First-principles data

At the PBEsol level, intermetallic Ag3In2 (space group P-3m1, trigonal) shows a volume of 20.5 Å³/atom.